formula	space group	case	theory	result	experiment
NaRuO3	Pnma	-	r2SCAN	bulk modulus 160 GPa	-
LaZr6Ni7In3Bi4	R3	temperature: 300	Boltzmann equation in PET-MAD, on a structure that the potential relaxed and DFT didn't	mean lattice thermal conductivity at 300 K by the Boltzmann equation in a learned potential 4.44 W/(m K); lattice thermal conductivity in its best direction at 300 K by the Boltzmann equation in a learned potential 4.59 W/(m K); lattice thermal conductivity in its worst direction at 300 K by the Boltzmann equation in a learned potential 4.37 W/(m K); ratio of the best direction's lattice thermal conductivity to the worst's at 300 K by the Boltzmann equation in a learned potential 1.05; mean lattice thermal conductivity with one isotope of each element at 300 K by the Boltzmann equation in a learned potential 4.46 W/(m K); mean width of the phonons, as a share of their frequency, at 300 K by the Boltzmann equation in a learned potential 0.91 %	-
CsRbLa2Si2O8	P21	temperature: 300	Boltzmann equation in r2SCAN	mean lattice thermal conductivity in r2SCAN at 300 K 1.31 W/(m K); lattice thermal conductivity in its worst direction at 300 K by the Boltzmann equation in r2SCAN 1.12 W/(m K); ratio of the best direction's lattice thermal conductivity to the worst's at 300 K by the Boltzmann equation in r2SCAN 1.30; mean width of the phonons, as a share of their frequency, at 300 K by the Boltzmann equation in r2SCAN 2.60 %; share of the lattice thermal conductivity that is tunnelling between modes at 300 K by the Boltzmann equation in r2SCAN 24.00 %	-
oxygen monofluoride (OF)	C2	-	rev-vdW-DF2	net moment 0.00 μB/atom	-
Pd2HfS6	P-3m1	-	HSE06	calculated band gap 1.11 eV	-
Cu5S2Cl3(211)	C2	-	r2SCAN	surface energy 0.25 J/m2	-
Mn7Ti2O18	C2/m	-	PBEsol+U	static permittivity 25.0	-
Cs3AgAl4O8	Pca21	-	r2SCAN	volume 16.4 Å³/atom	-
Cu3O4	P21/c	temperature: 300	Boltzmann equation in PET-MAD, on a structure that the potential relaxed and DFT didn't	share of the lattice thermal conductivity that is tunnelling between modes at 300 K by the Boltzmann equation in a learned potential 0.35 %; share of the heat-carrying phonons' scattering that is by four-phonon collisions at 300 K by the Boltzmann equation in a learned potential 4.4 %; free path beyond which half of the heat is carried at 300 K by the Boltzmann equation in a learned potential 82.4 nm; lattice thermal conductivity along a at 300 K by the Boltzmann equation in a learned potential 35.97 W/(m K); lattice thermal conductivity along b at 300 K by the Boltzmann equation in a learned potential 32.28 W/(m K); lattice thermal conductivity along c at 300 K by the Boltzmann equation in a learned potential 79.71 W/(m K)	-
Sn3O4	P21/c	-	HSEsol	energy of formation -1.50 eV/atom	-
In3Ir5S12	Imma	-	r2SCAN+rVV10	calculated band gap 0.69 eV	-
MgAl3SiAs5	P1	temperature: 300	Boltzmann equation in PET-MAD, on a structure that the potential relaxed and DFT didn't	mean lattice thermal conductivity at 300 K by the Boltzmann equation in a learned potential 33.72 W/(m K); lattice thermal conductivity in its best direction at 300 K by the Boltzmann equation in a learned potential 34.44 W/(m K); lattice thermal conductivity in its worst direction at 300 K by the Boltzmann equation in a learned potential 32.88 W/(m K); ratio of the best direction's lattice thermal conductivity to the worst's at 300 K by the Boltzmann equation in a learned potential 1.05; mean lattice thermal conductivity with one isotope of each element at 300 K by the Boltzmann equation in a learned potential 33.91 W/(m K); mean width of the phonons, as a share of their frequency, at 300 K by the Boltzmann equation in a learned potential 0.38 %	-
wurtzite aluminum nitride	-	-	a fit to the RPA's screening (on r2SCAN's bands)	inverse range of the screening 1.39 Å⁻¹	-
tetragonal Fe3B	I-4	(001) surface	r2SCAN	surface energy 2.68 J/m2	-
CrGe2	I4/mmm	NSP calculation	r2SCAN	density 8.02 g/cm³; cohesive energy 3.54 eV/atom; states at Fermi level 0.075 per eV per atom	-
AlTiTaO6	P42nm	-	the RPA on the rivals' mixture (on r2SCAN's orbitals)	energy above the rivals' mixture by the RPA 20 meV per atom	-
Mg20CoO21	P-3m1	-	r2SCAN+U	energy of formation -2.96 eV/atom	-
NaTaMoO6	P1	-	r2SCAN+U	energy of formation -2.47 eV/atom	-
CuAu-ordered copper indium sulfide	P-4m2	temperature: 300	HSE06	lattice thermal conductivity in its best direction at 300 K by the Boltzmann equation in HSE06 9.87 W/(m K); mean lattice thermal conductivity with one isotope of each element at 300 K by the Boltzmann equation in HSE06 9.66 W/(m K); share of the heat-carrying phonons' scattering that is by four-phonon collisions in HSE06 at 300 K 22 %; free path beyond which half of the heat is carried at 300 K by the Boltzmann equation in HSE06 259.6 nm; lattice thermal conductivity along a at 300 K by the Boltzmann equation in HSE06 9.87 W/(m K); lattice thermal conductivity along b at 300 K by the Boltzmann equation in HSE06 9.87 W/(m K)	CuInS2 (chalcopyrite, I-42d): thermal conductivity = 0.037 W/(cm K)
HgCd2Pt3Te6Cl6	P-31m	-	r2SCAN+rVV10	calculated band gap 0.29 eV	-
Pt3HfO8	P2/m	-	HSE06	calculated least direct gap 1.69 eV; calculated band gap with spin-orbit coupling 1.67 eV; density 11.03 g/cm³; energy above competing phases 41 meV/atom	-
AlNb3O8	P-4m2	-	r2SCAN	volume 12.4 Å³/atom	-
PbYBiZrO6	Pc	-	r2SCAN+rVV10	volume 14.9 Å³/atom	-
LaTe2S	I41/amd	-	r2SCAN+rVV10	net moment 0.00 μB/atom	-